(110)-oriented tetragonal Zr2NbBi surface (No. 123), t_film = 10.4 Å; r2SCAN+SOC; mean density of states in a window of roughly ±0.2 eV centred on EF 0.792 states/eV per atom
(100)-oriented alpha-TiAu surface, t_film = 5.0 Å; r2SCAN+SOC; mean density of states in a window of roughly ±0.2 eV centred on EF 1.367 states/eV per atom